DFT results

CaLaN (space group P4/nmm, tetragonal) | SevenNet-0 (machine-learned potential) (remark: doubtful: it relaxed to a cell whose proportions differ from the given one's by over 8%) | formation energy: -0.7 eV/atom
C17H10N5O8Se4 (space group P-1) | HSE06+D3(BJ) (remark: doubtful: the cell isn't fully relaxed) | formation energy: -0.1 eV/atom
Ti2Co3Al2 (space group R3m, rhombohedral) | SevenNet-l3i5 (machine-learned potential) | formation energy: -0.3 eV/atom
Ti3Nb2C4 (space group C2/m) | WC (remark: doubtful: it includes the strain energy of another functional's geometry) | formation energy: -0.9 eV/atom
Ca2LiGe3Al4 (space group P-4m2, tetragonal) | MACE-MPA-0 (machine-learned potential) | formation energy: -0.3 eV/atom
Rb4AgH5 (space group R-3m, rhombohedral) | r²SCAN | formation energy: 0.0 eV/atom
ordered Cs0.25K0.25Na0.5MgAs (space group I4mm, tetragonal) | GGA-PBEsol | formation energy: -0.6 eV/atom
MgNa2SiSe4 (space group I-42m, tetragonal) | PET-OMat-S (machine-learned potential) | formation energy: -0.9 eV/atom
ordered Cd0.75Hg0.25S0.75Se0.25 (space group P4/mmm, tetragonal) | GGA-PBEsol | formation energy: -0.4 eV/atom
Ti3GeO (space group Cmcm) | SevenNet-l3i5 (machine-learned potential) | formation energy: -1.4 eV/atom
HfVO4 (space group I-4m2, tetragonal) | r2SCAN+rVV10 (remark: doubtful: it includes the strain energy of another functional's geometry) | formation energy: -3.2 eV/atom
Be2Cd3S4Te (space group R3m, rhombohedral) | GGA-PBEsol | formation energy: -0.6 eV/atom
La2Ir4GaSi3 (space group P-4m2, tetragonal) | GGA-PBEsol | formation energy: -1.0 eV/atom
Sr4Hf3O10 (space group I4/mmm) | GGA-PBEsol | formation energy: -3.4 eV/atom
Zn2Si2P3As (space group C2) | r2SCAN+D3(BJ)+SOC (remark: doubtful: it includes the strain energy of another functional's geometry) | formation energy: -0.4 eV/atom
carbon dioxide (space group Fm-3m, cubic) | DFT-LDA | formation energy: 1.7 eV/atom